According to EAM (force field), L12 zirconium trialuminide has a mixing energy relative to Zr and Al in the Fm-3m structure of 83.21 meV atom⁻¹.